Calculated properties

| Compound | Space group | Case | Functional | Result |
|---|---|---|---|---|
| Co₂Ga₅ | P6₃/mmc | - | DFT-r2SCAN | average QTAIM atomic volume of Co 13.1 Å^3; average QTAIM atomic volume of Ga 14.0 Å^3 |
| La₂Co₂SnSi | P4mm | - | DFT-r2SCAN | per-atom electron population of the occupied La(5d) states 2.3; band center ε_5d − E_F of occupied La states -2.03 eV; per-atom electron population of the occupied La(4f) states 0.2; band center ε_4f − E_F of occupied La states -1.60 eV; per-atom electron population of the occupied Co(3d) states 7.8; band center ε_3d − E_F of occupied Co states -2.07 eV |
| TaSe2 | Pm | - | r²SCAN+rVV10 | effective electron mass at 6° to the a direction 0.97 m_0; electron effective mass m_e* along the b direction 1.3 m_0; electron effective mass along a direction 6° from the reciprocal axis c* 17 m_0 |
| Mn₅FeGe₃ | P6₃/mcm | - | DFT-r2SCAN | average volume per atom 13.8 Å3/atom |
| K₂PaTe₃ | C2/m | - | r²SCAN+rVV10 | per-atom electron population of the occupied K(3p) states 6.0; VBM-referenced center of mass of the occupied K 3p partial DOS -14.30 eV; per-atom electron population of the occupied Pa(6d) states 2.5; per-atom electron population of the occupied Pa(5f) states 1.8; VBM-referenced center of mass of the occupied Pa 5f partial DOS -0.66 eV; per-atom electron population of the occupied Te(5s) states 1.7 |
| P₂Se | P2₁/m | - | r²SCAN+rVV10 | K_0 32 GPa |
| Sr₃Cu₂IrO₉ | P3̄m1 | - | DFT-HSE06 | calculated smallest direct gap 1.42 eV |
| SrTiSiO5 | C2/c | - | r²SCAN shifted to the HSE06 gap | direct absorption edge (α = 1 μm⁻¹) 4.67 eV; calculated excess of the optical onset over the energy gap 0.15 eV; direct absorption edge (α = 10 μm⁻¹) 4.78 eV; absorption coefficient at 589 nm from direct transitions 0.00 per μm; η_max of an ideal 0.5 μm thick solar cell (direct transitions only) 0.0 % |
| KTl₂In₃Cl₆ | C2/m | - | DFT-HSE06 | calculated energy band gap 2.83 eV |
| Ti2MnRh9 | P4/mmm | - | DFT-r2SCAN | mean Bader charge on titanium atoms 1.57 e; mean Bader charge on manganese atoms 0.91 e; mean Bader charge on rhodium atoms -0.45 e |
| EuFe₄Al₈ | I4/mmm | - | DFT-r2SCAN | average volume per atom 14.9 Å3/atom |
| Ti₃Mn₈In | Cm | - | DFT-r2SCAN | average QTAIM atomic volume of Ti 11.9 Å^3; average QTAIM atomic volume of Mn 15.3 Å^3; average QTAIM atomic volume of In 20.1 Å^3 |
| Fr₂HgF₆ | Fm3̄m | - | r²SCAN shifted to the HSE06 gap | absorption coefficient at 589 nm from direct transitions 0.00 per μm; η_max of an ideal 0.5 μm thick solar cell (direct transitions only) 4.4 % |
| Y₂ZrN₃ | I4/mmm | - | DFT-r2SCAN | density of states at the Fermi energy 0.18 per eV per atom |
| Sc₂ZrTiO | P4/mmm | - | DFT-r2SCAN | d_NN(Sc–O) 2.18 angstrom; d_NN(Zr–O) 2.32 angstrom; d_NN(Zr–Ti) 3.09 angstrom |
| PdBiSb | F4̄3m | 121Sb Mössbauer effect | r²SCAN+rVV10 | isomeric shift of Sb referred to InSb -2.33 mm/s; e²qQ for Sb 0.00 mm/s |
| CrCo₄Ni | P4/mmm | - | r²SCAN + spin-orbit coupling | spin-only saturation magnetization μ₀M_s 1.33 T |
| KLi₂SnF₈ | P1̄ | - | DFT-r2SCAN | ΔH_f -2.73 eV atom⁻¹ |
| CrZrSe₃ | R3̄ | - | DFT-r2SCAN | mean Bader charge on chromium atoms 1.20 e; mean Bader charge on zirconium atoms 1.93 e; mean Bader charge on selenium atoms -1.04 e |
| Ca₂TiO(PO₄)₂ | Cc | - | DFT-r2SCAN | energy above hull (E_hull) 10 meV atom⁻¹; energy of cohesion 6.00 eV atom⁻¹; mass per unit volume 3.47 g/cc |
| NaCaMnO₄ | Cmcm | - | r²SCAN+U | mean Bader charge on sodium atoms 0.89 e; mean Bader charge on calcium atoms 1.63 e; mean Bader charge on manganese atoms 1.97 e; mean Bader charge on oxygen atoms -1.12 e |
| Sc3Pt2Ga9 | Immm | - | DFT-r2SCAN | average QTAIM atomic volume of Sc 12.1 Å^3; average QTAIM atomic volume of Pt 22.9 Å^3; average QTAIM atomic volume of Ga 17.3 Å^3 |
| Y₂Ir₃Cu | R3̄m | - | DFT-r2SCAN | d_NN(Ir–Cu) 2.58 angstrom; d_NN(Y–Ir) 3.00 angstrom |
| CuFeAu₂O₆ | C2/c | - | r²SCAN+U | maximum spin moment within an atomic sphere 3.85 μ_B |